Rb2GeS3 [C2/m], Br substituting for S (site 1 of 3), 16.7% Br by HSEsol → calculated largest Eg near the Fermi energy 1.216 eV, calculated energy gap between occupied and unoccupied states 0.919 eV, net magnetic moment of the simulation cell (spin only) 1 μ_B, highest spin magnetic moment among all atomic sites 0.250 μ_B